Simulation summary

crystal & space group & method & ΔH_f [eV atom⁻¹] \\
\hline
CsCuZrS3 & Cmcm, orthorhombic & DFT-r2SCAN & -1.50 \\
Sc4Ir2Cu & R-3m, rhombohedral & DFT-r2SCAN & -0.79 \\
PbInPuBr6 & P-31c, trigonal & r²SCAN+rVV10 & -1.33 \\
Ta2CuGa3 & P63/mmc, hexagonal & DFT-r2SCAN & -0.28 \\
CaNbRh & P4/nmm, tetragonal & r²SCAN+rVV10 & -0.30 \\
VMoPt2 & Cmmm & DFT-r2SCAN & -0.47 \\
Y2PdCu & P21/m, monoclinic & DFT-r2SCAN & -0.59 \\
Rb4U3Si4O17 & C2/m & r²SCAN+U & -3.12 \\